DFT results

We ran optB88-vdW//rev-vdW-DF2 on Al(CH2CHCH2)I2* → Al(CH2CHCH2)I* + I* on Al/Ni-terminated NiAl(110) (remark: the same calculation in rev-vdW-DF2 missed its lab check; a bond is so stretched that an adsorbate may be little more than its pieces) and found that its activation energy from the adsorbed reactant is 0.12 eV.
When the reaction SiH2N(C(CH3)(NCH3))(CH3)* → Me-amd* + SiH2* on Ru/Si-terminated CsCl-type RuSi(110) (Me-amd: N,N'-dimethylacetamidinate) is calculated with rev-vdW-DF2 (remark: this method missed its lab check), the activation energy from the adsorbed reactant is 0.67 eV.
When the reaction CH3C(CH2)C(CH3)CH3* → dmbd* + H* on Al-terminated RuAl(100) (dmbd: 2,3-dimethylbutadiene) is calculated with rev-vdW-DF2 (remark: this method missed its lab check), the activation energy from the adsorbed reactant is 1.16 eV.
We ran r2SCAN+rVV10//rev-vdW-DF2 on MoOBr2(a) → MoBr2(a) + O(a) on the Mo(111) facet (remark: the same calculation in rev-vdW-DF2 missed its lab check) and found that its activation energy from the adsorbed reactant is 0.56 eV.
We ran RPBE//rev-vdW-DF2 on BH2OC(CF3)(CHC(CF3)(O))* → BHOC(CF3)(CHC(CF3)(O))* + H* on Rh(211) (remark: the top lies below the separated reactants or products) and found that its activation energy from the adsorbed reactant is -0.25 eV and its apparent activation energy relative to the gas-phase reactant is -0.83 eV.
We ran r2SCAN+rVV10//rev-vdW-DF2 on the dissociation of Ta(N(CH3)2)(NH)* into Ta(NH)* and N(CH3)2* on N-terminated ε-TaN(10-11) (remark: the same calculation in rev-vdW-DF2 missed its lab check) and found that its activation energy from the adsorbed reactant is 0.88 eV.
We ran optB88-vdW//rev-vdW-DF2 on the reaction Mo(N(CH3)2)3(NH)* → Mo(N(CH3)2)3N* + H* on Mo/N-terminated β-Mo2N(001) (remark: the same calculation in rev-vdW-DF2 missed its lab check) and found that its activation energy from the adsorbed reactant is 0.99 eV.
When PH3* -> PH2* + H* on δ-Ni2Si(100) with Ni termination, in the b < a < c setting is calculated with RPBE//rev-vdW-DF2, the activation energy from the adsorbed reactant is 0.25 eV and the apparent activation energy relative to the gas-phase reactant is -0.83 eV.
We ran RPBE//rev-vdW-DF2 on CH3NHCH(a) → CH3NHC(a) + H(a) on the Ir(111) facet and found that its activation energy from the adsorbed reactant is 0.80 eV.
When the reaction CH3* → CH2* + H* on Si-terminated ZrSi2(021) (axes c < a < b) is calculated with rev-vdW-DF2 (remark: this method missed its lab check), the activation energy from the adsorbed reactant is 1.05 eV.
When the reaction CH3C(O)CHC(C)O* → CH3C(O)CHCC* + O* on Si-terminated CoSi2(111) is calculated with RPBE//rev-vdW-DF2 (remark: the surface itself rearranges), the activation energy from the adsorbed reactant is 0.87 eV.
We ran rev-vdW-DF2 on Ru(OH)F4(a) → RuOF4(a) + H(a) on the Ru(0001) facet (remark: this method missed its lab check) and found that its activation energy from the adsorbed reactant is 0.91 eV.
We ran r2SCAN+rVV10//rev-vdW-DF2 on the reaction SiCl2I* → SiCl2* + I* on Si/Ti-terminated C54-TiSi2(131) (axes a < b < c) (remark: the same calculation in rev-vdW-DF2 missed its lab check) and found that its activation energy from the adsorbed reactant is 0.59 eV.
We ran optB88-vdW//rev-vdW-DF2 on the PtSi(011) surface reaction cyclo[CH(SiI2)CHCHCHCH]* → cyclo[CH(SiI)CHCHCHCH]* + I* (silicon termination, unit cell with b < a < c) (remark: the same calculation in rev-vdW-DF2 missed its lab check) and found that its activation energy from the adsorbed reactant is 0.45 eV.
When the reaction CH3C(CH2)CH2* → CH3C(CH)CH2* + H* on Al/Ir-terminated IrAl(110) is calculated with optB88-vdW//rev-vdW-DF2 (remark: the same calculation in rev-vdW-DF2 missed its lab check), the activation energy from the adsorbed reactant is 0.76 eV.
We ran rev-vdW-DF2 on HF_ads → F_ads + H_ads on the (0001) surface of cobalt (remark: this method missed its lab check) and found that its activation energy from the adsorbed reactant is 0.47 eV and its apparent activation energy relative to the gas-phase reactant is 0.30 eV.
When the reaction Cu(hfac)2* → Cu(hfac)* + hfac* on Al-terminated θ-CuAl2(001) precovered with 2.7 CH3 per nm² (1.83 nm² cell, hfac: hexafluoroacetylacetonate) is calculated with RPBE//rev-vdW-DF2 (remark: the surface itself rearranges; it may split as it lands; the saddle has no imaginary mode on a rigid slab), the activation energy from the adsorbed reactant is 0.12 eV.
We ran RPBE//rev-vdW-DF2 on CH3CHCH2(a) → CH3CHCH(a) + H(a) on the W(110) facet and found that its activation energy from the adsorbed reactant is 0.31 eV and its apparent activation energy relative to the gas-phase reactant is -0.53 eV.
We ran RPBE//rev-vdW-DF2 on Co(CH3C(O)CHC(CH2)O)(acac)* → Co(acac)* + CH3C(O)CHC(CH2)O* on the Co/Si-terminated CoSi(100) surface (acac: acetylacetonate) (remark: DFT didn't follow the whole path) and found that its activation energy from the adsorbed reactant is 0.82 eV.
When *SiClI → *SiI + *Cl on TaSi2(10-12) (Si-terminated) is calculated with r2SCAN+rVV10//rev-vdW-DF2 (remark: the same calculation in rev-vdW-DF2 missed its lab check), the activation energy from the adsorbed reactant is 0.44 eV.
We ran RPBE//rev-vdW-DF2 on CH3CHCH* → CH3CCH* + H* on Hf/N-terminated HfN(100) (remark: the program warned about an electronic state) and found that its activation energy from the adsorbed reactant is 1.16 eV.
We ran optB88-vdW//rev-vdW-DF2 on the reaction Ni(EtCp)2* → Ni(EtCp)* + (EtCp)* on Ni/Si-terminated NiSi(111) (remark: the same calculation in rev-vdW-DF2 missed its lab check; only an estimate, as no saddle converged) and found that its activation energy from the adsorbed reactant is 0.78 eV and its apparent activation energy relative to the gas-phase reactant is -1.44 eV.
When the dissociation of adsorbed Al(CH3CH(CH2)CH3)(Me-amd) into Al(CH3CH(CH2)CH3)* and Me-amd* on Al/Rh-terminated RhAl(110) (Me-amd: N,N'-dimethylacetamidinate) is calculated with RPBE//rev-vdW-DF2 (remark: DFT didn't follow the whole path), the activation energy from the adsorbed reactant is 0.52 eV.
When the reaction Pt(MeCp)(CH3)* → Pt(CH3)* + (MeCp)* on Pt(111) is calculated with r2SCAN+rVV10//rev-vdW-DF2 (remark: the same calculation in rev-vdW-DF2 missed its lab check), the activation energy from the adsorbed reactant is 0.51 eV.
When the reaction Ti(N(CH3)2)4* → Ti(N(CH3)2)3* + N(CH3)2* on Si-terminated TiSi(210) (axes b < c < a) is calculated with RPBE//rev-vdW-DF2 (remark: the barrier may be too low, as DFT didn't follow the whole path; the reactant is unbound in this method, so this means little; the top lies below the separated reactants or products), the activation energy from the adsorbed reactant is -0.08 eV.
We ran optB88-vdW//rev-vdW-DF2 on the reaction CH3C* → CH3* + C* on Si-terminated hexagonal MoSi2(10-11) (remark: the same calculation in rev-vdW-DF2 missed its lab check) and found that its activation energy from the adsorbed reactant is 2.02 eV.
We ran rev-vdW-DF2 on the reaction Ti(N(CH3)2)2(Cp)* → Ti(N(CH3)2)(Cp)* + N(CH3)2* on Al-terminated Al3Ti(110) (remark: this method missed its lab check) and found that its activation energy from the adsorbed reactant is 0.55 eV.
We ran optB88-vdW//rev-vdW-DF2 on the surface reaction SiHN(C(CH3)(NCH3))(CH3)(ads) → Me-amd(ads) + SiH(ads) on RhSi(011) (MnP structure, Si termination, b < a < c) (Me-amd: N,N'-dimethylacetamidinate) (remark: the same calculation in rev-vdW-DF2 missed its lab check; the saddle has no imaginary mode on a rigid slab) and found that its activation energy from the adsorbed reactant is 0.78 eV.
When the cyclo[C(CHCH3)CCHCHCH](a) → cyclo[C(CCH3)CCHCHCH](a) + H(a) step on a NiSi2(111) slab with Si termination is calculated with optB88-vdW//rev-vdW-DF2 (remark: the same calculation in rev-vdW-DF2 missed its lab check), the activation energy from the adsorbed reactant is 1.23 eV.
We ran r2SCAN+rVV10//rev-vdW-DF2 on surface decomposition of WO2Cl* to WOCl* + O* on the Si termination of tetragonal-phase WSi2(112) (remark: the same calculation in rev-vdW-DF2 missed its lab check; the saddle has no imaginary mode on a rigid slab) and found that its activation energy from the adsorbed reactant is 1.34 eV.